Simulation summary

monoclinic potassium ferrate (K2FeO4) (C2/m)
functional: r2SCAN
atomic volume: 16.5 Å³/atom

cubic CaZnSn (F-43m)
functional: r2SCAN
ΔHf: -0.53 eV atom⁻¹